Calculated properties

WC run on AcH2 in Fm-3m, cubic, uniaxially strained by -1.5% along [111] finished: N(E) within ~0.2 eV of EF = 0.307 states/eV per atom, mean Fermi velocity ⟨vF⟩ = 5.606 10⁵ m/s
r2SCAN+rVV10 run on Sn2NbS6 in P-3m1, trigonal, under 4 GPa finished: N(E) within ~0.2 eV of EF = 0.245 states/eV per atom
DFT-r2SCAN run on B2 RuTi in Pm-3m, cubic finished: N(E) within ~0.2 eV of EF = 0.226 states/eV per atom, mean Fermi velocity ⟨vF⟩ = 7.352 10⁵ m/s
RPBE run on TiSi in Cmmm, orthorhombic finished: N(E) within ~0.2 eV of EF = 0.581 states/eV per atom